Within DD-RSH-CAM, Pt on Mg's site in rutile MgF2 (P42/mnm) (remark: this charge state isn't settled) is found to have a shortest Pt–F bond length, q = -1 of 2.19 Å, a platinum displacement from the lattice site in the -1 charge state of 0.00 Å, a shortest Pt–F bond length, q = -2 of 1.96 Å, a platinum displacement from the lattice site in the -2 charge state of 1.16 Å, a shortest Pt–Mg bond length, q = -4 of 2.58 Å and a platinum displacement from the lattice site in the -4 charge state of 1.75 Å.